Calculated properties

formula, symmetry, method, result
As1 Be1 K1, C2/m, r2SCAN, density 2.79 g/cm³; energy above competing phases -103 meV/atom; cohesive energy 3.06 eV/atom
Cd1 In1 O6 Sn2, R3, r2SCAN, density 7.06 g/cm³; energy above competing phases 113 meV/atom; cohesive energy 4.31 eV/atom; states at Fermi level 0.09 per eV per atom